Simulation summary

Rh2InSn [P4/mmm] was studied in r2SCAN, where its mean imaginary part of the interband dielectric function from 800 to 2500 nm equals 15. NbAuAl [P-6m2, hexagonal] was studied in r2SCAN, where its mean imaginary part of the interband dielectric function from 800 to 2500 nm equals 32. NbPd<sub>15</sub>Sn<sub>4</sub> [P4/mmm, tetragonal] was studied in r2SCAN, where its mean imaginary part of the interband dielectric function from 800 to 2500 nm equals 49. BaZn2Sn2 [I4/mmm] was studied in r2SCAN, where its mean imaginary part of the interband dielectric function from 800 to 2500 nm equals 21.